Simulation summary

r2SCAN run on amorphous oxide with a metal composition of In:Ga:Zn = 2:1:3, Zn atom (bonded to 5 O; 3.90 Å from the defect) at interstitial H (charge -1; as H on metal; nearest metals Zn at 1.6 Å, Zn at 1.7 Å, In at 2.9 Å, In at 3.1 Å and Zn at 3.3 Å) (remark: not checked against measurements; a learned potential made the glass; usually not the lowest form at this charge; without the cell's charged background, about 0.2 eV higher per unit of positive charge; with the core hole its sign may differ) finished: initial-state Zn 1s core-level binding energy shift relative to the Zn average in the defect-free film = -0.85 eV, initial-state ΔBE(Zn 1s) vs. the same atom without the defect = -0.02 eV
r2SCAN-D4//ωB97X-D3(BJ) run on gas-phase negative ion formation via e⁻ + RhBr(CO)3 → Rh(CO)3 + Br⁻ (remark: not checked against measurements) finished: thermochemical threshold at 0 K = -0.11 eV